Calculated properties

## the reaction cyclo[C(CH)CCCHCH]* → CHCCHCHCC* on Si-terminated PtSi(011) (axes b < a < c)
rev-vdW-DF2 results
remark: not checked against measurements
reaction energy (each species adsorbed separately): 0.68 eV